Calculated properties

crystal, space group, system, theory, result
NbPt2, I4/mmm, "(110) slab, 7.2 Å film", HSE, work function 4.81 eV
UAsS, P4/nmm, "neutral interstitial H (H_i), 24-atom cell, from the pure elements", SevenNet-0 (machine-learned potential), formation energy 0.23 eV